Computed values

Formula & Space group & System & Functional & Thermoelectric power at 900 K and a carrier density of 1e+18 cm⁻³ [uV/K] & Thermoelectric power at 900 K and a carrier density of 1e+19 cm⁻³ [uV/K] & Thermoelectric power at 900 K and a carrier density of 1e+20 cm⁻³ [uV/K] & Thermoelectric power at 900 K and a carrier density of 1e+21 cm⁻³ [uV/K] \\
\hline
ScPSe$_2$S$_2$ & P$\bar{1}$ & valence-band holes & HSE06+SOC & 774 & 576 & 378 & 189 \\